## SnSi7C8 in F-43m
MACE-MPA-0 (machine-learned potential) results
B0: 199 GPa

## PtAu2Cu9 in P-3m1, no. 164
PET-MAD-S 1.6 (machine-learned potential) results
B0: 138 GPa